Computed values

tetragonal Sc2Ni9Ga intermetallic [P4/mmm] was studied in DFT (PBEsol), where its density of states within about 0.4 eV of the Fermi energy equals 0.967 states/eV per atom, its DOS spin polarization near EF equals -21.82 % and its largest on-site spin moment equals 0.311 μ_B. Within TM, triclinic tantalum molybdenum selenide (TaMo4Se10) [P1] (at 4.5 gigapascals) is found to have a density of states within about 0.4 eV of the Fermi energy of 0.309 states/eV per atom. monoclinic Mo3PtS7Te [Pm] (uniaxial [100] strain of -1.2%) was studied in OFR2 (remark: doubtful: the average over energy may be far from the value at the Fermi level itself, and can even change the other way), where its density of states within about 0.4 eV of the Fermi energy equals 0.145 states/eV per atom. Ga3PAs2 [C2/m] (C2/m order with 56% unlike pairs) was studied in HISS, where its density of states within about 0.4 eV of the Fermi energy equals 0.381 states/eV per atom.